Calculated properties

According to PET-MAD-S 1.6+D3(BJ) (machine-learned potential), Hg3ZnSe2Te2 (space group Amm2, No. 38) has a volume of 30.1 Å³ per atom.

At the PBEsol level, MgHfAg4 (space group Cmmm) (at 3 GPa) shows a volume of 17.1 Å³ per atom.

At the PET-OMAD-S+D3(BJ) (machine-learned potential) level, TiSiC2 (space group P63mc) (at 20 GPa) shows a volume of 10.4 Å³ per atom.

According to PBEsol, La2CuGaSb (space group P4/mmm, No. 123) has a volume of 26.9 Å³ per atom.

According to PET-OMat-S (machine-learned potential), Li2CdSiSe4 (space group I-4) (-1.6% uniaxial strain along [100]) has a volume of 24.8 Å³ per atom.

According to PBEsol, GeHgS2 (space group P-3m1, No. 164) has a volume of 21.7 Å³ per atom.

At the OFR2 level, MAX-phase Ta2GaC shows a volume of 14.1 Å³ per atom.

According to PET-OMat-S (machine-learned potential), CaLaYZn (space group I4/mmm) has a volume of 32.0 Å³ per atom.